First-principles data

crystal  symmetry  functional  heat of formation [eV/atom]
Pd<sub>5</sub>Ga<sub>3</sub>  Cmmm, No. 65  DFT-r2SCAN  -0.62
Ba<sub>2</sub>TaO<sub>5</sub>  Pnma, No. 62  DFT-r2SCAN  -2.98
KSrTbWO<sub>6</sub>  F-43m, No. 216  DFT-r2SCAN  -2.95
ordered PdIn<sub>0.75</sub>Ga<sub>0.25</sub>  P4/mmm, No. 123  DFT-r2SCAN  -0.56
Ag<sub>3</sub>Bi  P6<sub>3</sub>/mmc, No. 194  DFT-r2SCAN  0.08
YHf<sub>3</sub>N<sub>4</sub>  P6<sub>3</sub>/mmc, No. 194  DFT-r2SCAN  -1.91
Sr<sub>4</sub>RhTi<sub>3</sub>O<sub>12</sub>  C2/m, No. 12  DFT-r2SCAN  -3.06
Sr<sub>2</sub>InUS<sub>6</sub>  R3, No. 146  r²SCAN+rVV10  -1.71